First-principles data

crystal; case; functional; remark; harmonic vibrational wavenumber ν̃ [cm-1]
hydroxylated (101) face of α-cristobalite SiO₂ with 4.9 OH nm⁻² present as single silanols; "band of the O-H stretch of weakly hydrogen-bonded OH bonded to Si (the lower in wavenumber of 2 such; one mode per cell) at the reacting site before the step O-H* + Ru(EtCp)(dmpd) → O-Ru(EtCp)* + Hdmpd (dmpd = 2,4-dimethylpentadienyl), A_cell = 1.6 nm²"; rev-vdW-DF2; such values missed their lab check in r2SCAN+rVV10; 3540